Computed values

According to PBEsol on HSE06 geometries, Sc on Zr's site next to Ta on Zr's site in monoclinic ZrO2 (P21/c) (charge -1, spin 1/2, about C1 symmetry) has a net spin magnetization summed over all O sites of 0.28 electrons, a net spin magnetization summed over all Sc sites of 0.00 electrons, a net spin magnetization summed over all Ta sites of 0.47 electrons and a net spin magnetization summed over all Zr sites of 0.25 electrons. At the DFT-HSE06 level, a Ru substitutional on Ti (RuTi) in antiferrodistortive STO (Q = 0, S = 1, ~C1) (remark: some of the distortion may be the host's own) shows a net spin magnetization summed over all O sites of 0.53 electrons, a net spin magnetization summed over all Ru sites of 1.45 electrons, a net spin magnetization summed over all Sr sites of 0.00 electrons and a net spin magnetization summed over all Ti sites of 0.01 electrons.